[r2SCAN meta-GGA] SrHfN2 (P6_3/mmc), neutral N-site vacancy, N-rich: defect formation enthalpy ΔH_f = 3.15 eV